{"formula": "ScMgS2I", "sg": "I-4m2", "case": "+0.75% equibiaxial strain in (001)", "xc": "PBEsol", "E_strained − E_unstrained [meV atom⁻¹]": 0.431, "average in-plane normal stress (+ tensile, − compressive) [GPa]": 0.384}
{"formula": "beta-TaNO", "sg": "P21/c", "case": "-3.6% uniaxial strain along [001], other dimensions held", "xc": "r2SCAN", "E_strained − E_unstrained [meV atom⁻¹]": 23.05, "uniaxial stress σ (positive in tension) [GPa]": -18.41}
{"formula": "ordered Sr0.5Ca0.5TiO3", "sg": "I-42m", "case": "[100]–[001] shear strain: +4.5%", "xc": "MACE-MPA-0 (machine-learned potential)", "E_strained − E_unstrained [meV atom⁻¹]": 4.411, "shear stress [GPa]": 4.323}
{"formula": "double perovskite NbYBa2O6", "case": "+1% equibiaxial strain in (111)", "xc": "RPBE", "E_strained − E_unstrained [meV atom⁻¹]": 1.906, "average in-plane normal stress (+ tensile, − compressive) [GPa]": 2.138}
{"formula": "PtHfSi", "sg": "F-43m", "case": "+3% axial strain along [001] at fixed cross-section", "xc": "LAK", "E_strained − E_unstrained [meV atom⁻¹]": 11.95, "uniaxial stress σ (positive in tension) [GPa]": 6.615}
{"formula": "NiTiZr2Si4", "sg": "Pm", "case": "under uniaxial strain of -3% in the [010] direction", "xc": "PET-OMat-S (machine-learned potential)", "E_strained − E_unstrained [meV atom⁻¹]": 6.807, "uniaxial stress σ (positive in tension) [GPa]": -4.856}
{"formula": "GeSi2O6", "sg": "C222", "case": "under uniaxial strain of +3% in the [001] direction", "xc": "PBEsol", "E_strained − E_unstrained [meV atom⁻¹]": 2.847, "uniaxial stress σ (positive in tension) [GPa]": 2.203}
{"formula": "β-Si3N4", "case": "under uniaxial strain of +2.4% in the [0001] direction", "xc": "GFN1-xTB (tight binding)", "E_strained − E_unstrained [meV atom⁻¹]": 6.345, "uniaxial stress σ (positive in tension) [GPa]": 7.406}
{"formula": "ordered Sn0.5Ge2.5N4", "sg": "Pm", "case": "-1.2% equibiaxial strain in (001)", "xc": "PET-MAD-S 1.6 (machine-learned potential)", "E_strained − E_unstrained [meV atom⁻¹]": 3.312, "average in-plane normal stress (+ tensile, − compressive) [GPa]": -3.469}
{"formula": "ordered Ta0.5Nb0.5P", "sg": "Pc", "case": "+1.5% biaxial strain in (001), no Poisson relaxation", "xc": "PBEsol", "E_strained − E_unstrained [meV atom⁻¹]": 10.96, "average in-plane normal stress (+ tensile, − compressive) [GPa]": 7.528}
{"formula": "Ni7Hf4Ge6", "sg": "Im-3m", "case": "+1.6% axial strain along [001] at fixed cross-section", "xc": "MACE-MPA-0 (machine-learned potential)", "E_strained − E_unstrained [meV atom⁻¹]": 2.966, "uniaxial stress σ (positive in tension) [GPa]": 4.017}
{"formula": "CoFe8Mn3", "sg": "R32", "case": "under uniaxial strain of -2.25% in the [1-100] direction", "xc": "MEAM (force field)", "E_strained − E_unstrained [meV atom⁻¹]": 1.914, "uniaxial stress σ (positive in tension) [GPa]": -2.826}